LaCrH6 (space group R-3m) | r2SCAN meta-GGA | heat of formation -0.3 eV atom⁻¹
PuAl3 (space group Pm-3m), +3% biaxial strain in the (001) plane | DFT (PBEsol) | density of states within about 0.4 eV of the Fermi energy 1.132 states/eV per atom | highest zone-center phonon frequency of the computed cell 279.8 cm-1 | strain energy 17.63 meV/atom | mean in-plane stress σ_∥ (positive = tensile) 4.652 GPa
C4H6N2Se3 (space group P21/c) | PBEsol+D3(BJ) (remark: doubtful: it includes the strain energy of another functional's geometry) | heat of formation 0.1 eV atom⁻¹
CaIn2Te4 (space group I422) | DFT-LDA (remark: doubtful: it includes the strain energy of another functional's geometry) | heat of formation -0.6 eV atom⁻¹
ordered In0.6Ga0.4P0.4As0.6 (space group Cm) | SevenNet-0 (machine-learned potential) | volume 26 Å3/atom
Zr2Ni4ZnAl (space group P-3m1) | SevenNet-0 (machine-learned potential) | minimum optical phonon frequency ω_min at the Γ point (imaginary modes negative) 83.78 cm-1
Be2ZnS2Se (space group Cmc21) | MACE-MPA-0 (machine-learned potential) | bulk modulus B_0 80 GPa
BaGe3Te4 (space group Pm) | revTPSS | median energy of optical transitions 2.478 eV
AsS2 (space group C2/m), lattice fixed to that of SbS2 | vdW-DF2 | calculated band gap 1.0 eV
Co4PtNi4 (space group I4/mmm), +2.4% uniaxial strain along [100], other dimensions held | DFT (PBEsol) | net spin moment 1.1 μB per atom
MgTi3Fe8 (space group R3m) | MACE-MPA-0 (machine-learned potential) | volume 13 Å3/atom
AgNiSn (space group F-43m) | PBEsol+DMFT | highest long-lived on-site d-electron moment in the paramagnetic (PM) phase 0.060 μ_B | largest unscreened (instantaneous) d-shell local moment 0.951 μ_B | quasiparticle mass enhancement 1.223
Ga2SeSTe (space group Cc) | B1WC | calculated band gap 2.8 eV
Zr4N (space group Pm-3m) | PET-OMat-S (machine-learned potential) | volume 19 Å3/atom
TiWPt2Al4 (space group Pmm2), (001) plane strained biaxially by -1% | DFT (PBEsol) | volume 15 Å3/atom
Li9Mg2CoO3 (space group P-3m1) | DFT (PBEsol) | heat of formation -0.7 eV atom⁻¹
KNaTl2Cl8 (space group I-4), -3% uniaxial strain along [100] | MACE-MPA-0 (machine-learned potential) | strain energy 1.160 meV/atom | uniaxial stress (+ tensile, − compressive) -0.378 GPa
ordered ZnSn0.5Ge0.5N2 (space group Pmn21) | r2SCAN meta-GGA | electron effective mass 0.13 m_0
RbTe (space group P-62m) | r2SCAN meta-GGA | volume 48 Å3/atom
C6H6IN (space group P21/m) | rVV10 (remark: doubtful) | hole effective mass (harmonic mean over directions) 3.260 m_0
Co2AgCuAl6 (space group P3m1) | MACE-MPA-0 (machine-learned potential) | volume 15 Å3/atom
ε-indium monoselenide, uniaxial [11-20] strain of +2.4% | rev-vdW-DF2 | volume 30 Å3/atom
Ni2CuSe6 (space group C2/m), under uniaxial strain of +2% in the [010] direction, other dimensions fixed | HSE12 | density of states within about 0.2 eV of the Fermi energy 0.382 states/eV per atom
HfV3C3Si (space group R3m) | HSE06 hybrid DFT | calculated band gap 0.0 eV
MgBH5 (space group C2/c) | HSE06+BSE | E_b^exc of the direct-exciton ground state 1.207 eV | excitation energy of the lowest-lying bright excitonic state 5.102 eV | 589 nm refractive index with excitonic contributions included 1.871
TiTaIrRu5 (space group Pmm2) | HSE06 hybrid DFT | heat of formation -0.3 eV atom⁻¹
Ba3In2O6 (space group I4/mmm), (001) plane strained biaxially by -0.8% | SCAN0 (remark: doubtful) | optical reflectivity at a wavelength of 589 nm 10.16 %
Hf2ZrN2 (space group R3m), under 10 GPa pressure | DFT-LDA | volume 13 Å3/atom
CsIBr6 (space group R-3) | rSCAN | volume 37 Å3/atom
ordered PbGe0.75Sn0.25 (space group Cmm2) | DFT-LDA | calculated band gap 0.0 eV
carbon dioxide (space group Pbcn), under 1 GPa pressure | DFT-LDA | hole effective mass (harmonic mean over directions) 2.224 m_0
ZnRhCo2C (space group P4/mmm) | SevenNet-0 (machine-learned potential) | G_Hill 67.80 GPa | isotropic Young's modulus in the Voigt–Reuss–Hill (VRH) scheme 183.1 GPa | elastic stiffness coefficient c11 325.9 GPa | elastic stiffness coefficient c12 140.1 GPa | elastic stiffness coefficient c13 130.2 GPa | elastic stiffness coefficient c33 380.9 GPa